formula  space group  case  method  remark  result
Ni5Co4Fe2Mn  Pmmm, No. 47  -  MACE-MPA-0 (machine-learned potential)  -  V/N 11.3 Å^3/atom
NbTaLi2O6  R-3, No. 148  -1% axial strain in the [1-100] direction  PW91  doubtful  CBM effective mass 0.61 m0